DFT results

With r²SCAN, we obtain for tetragonal (P42/nmc) ZrO2 doped with 12.5 at.% Ce (cation basis) (epitaxially strained to the (001) plane of the polar phase at +2% biaxial strain, in its own lowest-energy orientation, single Zr28Ce4O64 SQS) (remark: the same calculation in r2SCAN+rVV10 missed its lab check; the tetragonal cell is distorted, and is tetragonal only on average) a direction-averaged clamped-strain static permittivity of 21.2, a clamped out-of-plane static dielectric constant with the c axis lying in the film plane of 22.9, a lowest eigenvalue of the clamped static dielectric tensor of 16.8, a second-largest principal static permittivity at constant strain of 23.2 and a greatest principal value of the static relative permittivity tensor at zero strain change of 23.7.
With LDA, we obtain for vacancy-compensated Ga-doped Pca2₁ ZrO2, Ga on 6.25% of cation sites and vacancies on 1.56% of O sites ((001) film, equibiaxial strain 0%, one SQS realization, cell contents Zr30Ga2O63) (remark: not checked against measurements) a direction-averaged clamped-strain static permittivity of 28.3, a κ along the surface normal of the film (static, fixed strain) of 35.9, an average ion-clamped dielectric constant ε∞ of 5.42, a static dielectric constant for E ∥ a (long axis), clamped cell of 21.4, an εb at fixed strain (static) of 27.7 and a static dielectric constant parallel to the polarization axis c at constant strain of 35.9.
Calculations on monoclinic (P21/c) ZrO2 with Y on 6.25% of the cation sites and compensating vacancies on 1.56% of the O sites (clamped to the polar phase's (111) plane at +3% biaxial strain, in its own lowest orientation, one quasi-random Zr30Y2O63 cell) with GGA-PBEsol (remark: not checked against measurements) yield a direction-averaged clamped-strain static permittivity of 21.8, an out-of-plane static permittivity at fixed strain, long axis about 55° and twofold axis about 55° from the film normal, with the normal inside the obtuse monoclinic angle of 21.7, an average ion-clamped dielectric constant ε∞ of 5.33, a lowest eigenvalue of the clamped static dielectric tensor of 18.1, a second-largest principal static permittivity at constant strain of 23.0 and a greatest principal value of the static relative permittivity tensor at zero strain change of 24.3.
Calculations on monoclinic HfO2 (P21/c) (film constrained in plane to the (011) net of the polar phase, biaxially strained by +3%, in its own energetically favored orientation) with r²SCAN (remark: not checked against measurements) yield a direction-averaged clamped-strain static permittivity of 19.5, a static permittivity normal to the film (at fixed strain, with its long axis at about 45° to the film's normal, its twofold axis in the film's plane and the normal within its obtuse angle) of 20.1, an average ion-clamped dielectric constant ε∞ of 4.74, a lowest eigenvalue of the clamped static dielectric tensor of 16.2, a second-largest principal static permittivity at constant strain of 20.7 and a greatest principal value of the static relative permittivity tensor at zero strain change of 21.6.
Calculations on monoclinic ZrO2 (P21/c) (film constrained in plane to the (001) net of the polar phase, biaxially strained by 0%, in its own energetically favored orientation) with r²SCAN (remark: not checked against measurements) yield a direction-averaged clamped-strain static permittivity of 20.2, an out-of-plane static permittivity at fixed strain, long axis along the film normal and twofold axis in plane of 16.8, an average ion-clamped dielectric constant ε∞ of 4.89, a lowest eigenvalue of the clamped static dielectric tensor of 16.5, a second-largest principal static permittivity at constant strain of 21.8 and a greatest principal value of the static relative permittivity tensor at zero strain change of 22.4.
With LDA, we obtain for a rutile cell of 8 TiO2 formula units with 1 Ti replaced with Al and 1 H inserted interstitially (coherent (110) epitaxy on MoO2, most stable of the configurations tested, P1, ideal rutile setting with a ≤ b, single-domain state at 0 K, strain held fixed) (remark: the same calculation in r2SCAN+rVV10 missed its lab check; undoped rutile TiO2 comes out much too soft) a ⟨εs⟩ of 53.8, an out-of-plane static dielectric constant of 48.6, a static relative permittivity along the a axis of 40.4, a b-axis static dielectric constant of 42.5 and a c-axis static κ of 78.3.
Calculations on Co-doped, O-deficient tetragonal Hf0.5Zr0.5O2 (P42/nmc) with Co on 6.25% of cation sites and compensating vacancies on 3.12% of O sites (zero stress, one Hf15Zr15Co2O62 special quasirandom structure (SQS)) with r2SCAN+rVV10 (remark: this method missed its lab check) yield a direction-averaged clamped-strain static permittivity of 39.3, a lowest eigenvalue of the clamped static dielectric tensor of 20.2, a second-largest principal static permittivity at constant strain of 37.9 and a greatest principal value of the static relative permittivity tensor at zero strain change of 60.0.
With r2SCAN+rVV10 with PBEsol's Born charges and ε∞, we obtain for Sr2TiO4 (Ruddlesden-Popper) ((001) film clamped to the lattice of LaNiO3, space group I4/mmm, the ideal Ruddlesden-Popper cell's axes a ≤ b, single domain at 0 K and fixed strain) (remark: this method missed its lab check) a ⟨εs⟩ of 36.0, an out-of-plane static dielectric constant of 21.5, a static relative permittivity along the a axis of 43.3, a b-axis static dielectric constant of 43.3 and a c-axis static κ of 21.5.